First-principles data

Ti6CSb2 (P-62m), silicon-for-carbon substitution, on 1 of 6 sublattice sites by hybrid DFT (HSE06) => density of states within about 0.4 eV of the Fermi level 0.559 states/eV per atom
Ba7Al10 (R-3m) by r2SCAN+SOC => density of states within about 0.4 eV of the Fermi level 0.429 states/eV per atom
Ta10Nb3 intermetallic (P-1) by SG4 => density of states within about 0.4 eV of the Fermi level 1.344 states/eV per atom
Sr2PtZn7 intermetallic (P-4m2), neutral missing zinc atom (site 5 of 5), calculated in a cell of 30 atoms by WC => density of states within about 0.4 eV of the Fermi level 0.447 states/eV per atom